[optB88-vdW//r2SCAN+rVV10] amorphous TiO₂ with 4.1 OH/nm², H2 adsorbed on a full inhibitor layer of butylphosphonic acid (bound by BuPO3H2 + OH* → PC4H10O3* + H2O; 3.4 per nm²), 1.46 nm² supercell (remark: r2SCAN+rVV10 missed its lab check on layers' densities and losses; one patch of a glass that a learned potential made): molecular adsorption energy (negative if bound) = -0.14 eV
[harmonic transition-state theory on optB88-vdW//rev-vdW-DF2] surface reaction BHCl₂_ads → BHCl_ads + Cl_ads on single-crystal Mo(111) (remark: the same calculation in rev-vdW-DF2 missed its lab check on barriers; a reactant or product has no intact minimum; further bonds break past the saddle): log10 of the forward rate constant in s⁻¹ (200 °C) = 12.2, log10 of the forward rate constant in s⁻¹ (300 °C) = 12.3, log10 of the forward rate constant in s⁻¹ (400 °C) = 12.4, log10 of the reaction probability per collision from the gas (300 °C) = 0.0
[ωB97M-V//ωB97X-D3(BJ)] gaseous Mn(OH)⁻, anion of: hydroxomanganese: ground-state spin multiplicity = 6
[B2GP-PLYP-D3(BJ)//ωB97X-D3(BJ)] reaction RuF(NH₂)(g) → RuF(g) + NH₂(g) (remark: not checked against measurements): bond dissociation energy at 0 K = 3.37 eV
[HSE06 ΔSCF on r2SCAN geometries] amorphous-phase InGaZnO₄, Ga atom (neighbours O at 1.83, 1.85 and 1.90 Å; H at 1.58 Å; nearest metal Ga at 3.09 Å; 1.58 Å from the defect) at an O vacancy holding one H (charge +1; as H on metal; the missing O was bonded to 1 In and 3 Ga; nearest metals Ga at 2.0 Å, Ga at 2.3 Å, Ga at 2.4 Å, In at 2.5 Å and Ga at 3.7 Å) (remark: not checked against measurements; a learned potential made the glass; without the cell's charged background, about 0.2 eV higher per unit of positive charge): core-level Ga 2p binding-energy shift (relative to its element's mean in the defect-free film) = -0.06 eV
[transition-state theory on HSE06-D3(BJ)//r2SCAN+rVV10] amorphous HfO₂ with 6.7 OH/nm², reaction O-H* + HfCp2Me2 → O-Hf(C5H5)Me2* + CpH (HfCp2Me2 = bis(cyclopentadienyl)dimethylhafnium) at a full inhibitor layer of aniline (bound by aniline + OH* → C6H6N* + H2O; 4.2 per nm²), 1.19 nm² surface unit cell, gas-phase pressure of 10 Pa (remark: not checked against measurements; from a constrained structure, not a true saddle; one patch of a glass that a learned potential made; with estimated vibrations): log10 of the rate constant of the reaction from the adsorbed state in s⁻¹ (250 °C) = -48.5
[r2SCAN with HSE06 band edges] MgAl2O4 spinel [Fd-3m], interstitial Cr, in the growth that favours it most, with chemical potentials relative to the elements of 0 eV for Cr (remark: a lower state may be missing; the defect may not keep this charge in a larger cell; an unsure finite-size correction; not checked against measurements): formation energy with Fermi level at valence band top (charge +5) = -6.97 eV
[r2SCAN+rVV10] wurtzite AlN with Y on 33.3% of the cation sites, (0001) film at +1% biaxial strain, one quasi-random Al32Y16N48 cell: density = 4.048 g/cm³, effective polar phonon frequency (perpendicular to c) = 531 cm-1, effective polar phonon frequency (along c) = 427 cm-1
[r2SCAN] c-Si, Au_{Si}-Hᵢ pair, charge 0, Cs symmetry, local vibrational mode: the highest of 2, mainly a stretch of Au-H (remark: the ground state's spin is unsure): isotope shift of the harmonic wavenumber (D in place of the defect's H) = -455.4 cm-1, harmonic H/D wavenumber ratio (D in place of the defect's H) = 1.410
[HSE06] an O vacancy with added F near the interface of amorphous HfO2 on amorphous SiO2, 0.3 Å into the amorphous HfO2 from interface 1 (remark: one site in one model; its depth differs with its charge; not checked against measurements): binding energy (positive if bound) relative to a free F atom (charge +1 before and after) = 6.88 eV
[r2SCAN+rVV10] GeCl₄ adsorbate on the clean (0001) surface of cobalt, coverage 1.19 per nm², reacted: split into Ge (on Co) and 4 × Cl (on Co), 4 Ge-Cl bonds opened: nonlocal dispersion term of the adsorption energy = -0.86 eV
[PBEsol ΔSCF on r2SCAN+rVV10 geometries] clean MgO(100) slab, surface Mg atom (bonded to 5 O, and to Cl of the adsorbate; 0.1 Å above the adsorbate-free surface's top heavy atom) beside intact adsorbed AlMe2Cl, at a coverage of 0.71/nm² (remark: its lab check passed, but had no case like this; its calibration, in a metal, may not carry over): core-level Mg 2p3/2 binding energy (from the vacuum level of the adsorbate-free surface, calibrated to one measured line) = 53.62 eV